First-principles data

revPBE gives ZrGeSi4N8 (Pm) (remark: doubtful: the cell and its end members may not have kept one structure) a ΔH_mix relative to GeSi2N4 (Pm) and ZrSi2N4 (Pm) of 24.24 meV atom⁻¹.